Simulation summary

| formula | symmetry | system | functional | remark | result |
|---|---|---|---|---|---|
| titanium nitride | No. 225 | solute Ni atoms, chemical potentials bounded by the elemental phases or spontaneous vacancy formation, competing compounds not considered | RPBE on r2SCAN geometries | the same calculation in r2SCAN missed its lab check | activation energy for N-vacancy-mediated diffusion at equilibrium under Ti-rich conditions, referenced to the most stable site 2.42 eV; equilibrium activation energy for diffusion by the N vacancy mechanism, relative to its most stable site (N-rich limit) 6.90 eV |
| tantalum nitride | No. 187 | solute Ru atoms, chemical potentials bounded by the elemental phases or spontaneous vacancy formation, competing compounds not considered | optB86b-vdW on r2SCAN geometries | the same calculation in r2SCAN missed its lab check; may not be converged with the cell's size; this route is in doubt | activation energy for N-vacancy-mediated diffusion at equilibrium under Ta-rich conditions, referenced to the most stable site 8.33 eV; equilibrium activation energy for diffusion by the N vacancy mechanism, relative to its most stable site (N-rich limit) 16.33 eV |